First-principles data

an O vacancy holding one H in amorphous In-Sn oxide (In:Sn = 5:1) by DFT-r2SCAN (remark: a learned potential made the glass; not checked against measurements; leaves out levels buried in the valence band; some of its traps are shallow in r2SCAN, and may ionise in a larger cell) => site-to-site standard deviation of the filled Kohn-Sham defect level, q = -1 0.20 eV